HSE06, with the vacuum from r2SCAN+rVV10 gives the (110) surface of cubic BAs (F-43m) an ionisation energy calculated with HSE06 of 5.40 eV and an EA (HSE06, most stable surface) of 3.60 eV.